Computed values

- VFeRhPt (space group Pmmm, no. 47), at 3 GPa: DFT (PBEsol) (remark: doubtful) V/N 13.0 Å³ per atom